Calculated properties

diamond cubic Si [Fd-3m], interstitial C next to interstitial F, net spin 1 μB at charge 0 and 0 μB at charge -1 / DFT-HSE06 (remark: such energies were too low in their lab check) / vertical emission energy if radiative (electron capture at charge 0): 0.29 eV / vertical photoionization energy (electron release from charge -1): 0.50 eV / vertical emission energy if radiative (hole capture at charge -1): 0.64 eV / vertical photoionization energy (hole release from charge 0): 0.85 eV